When rhombohedral yttrium indium nitride Y3InN4 (No. 166) is calculated with SevenNet-0 (machine-learned potential), the mean atomic volume is 14.4 Å³/atom.